First-principles data

## InGaZnO4 (amorphous, 6.9 surface OH per nm²), surface Ga atom (bonded to 3 O, and to N of the adsorbate; 1.1 Å below the adsorbate-free surface's top heavy atom) beside reacted SiH2(NEt2)2 (turned into C8H23N2Si (with H from the slab, on Ga and O)), areal coverage of 0.43 per square nanometer
r2SCAN+rVV10 results
remark: one small patch, and a learned potential made the glass; the surface is metastable, as it has a lower form; other products may be lower
smallest bonded Ga–O distance: 1.83 angstrom
largest bond length d(Ga–O): 1.87 angstrom
Ga(surface)-N(adsorbate) bond distance: 1.98 angstrom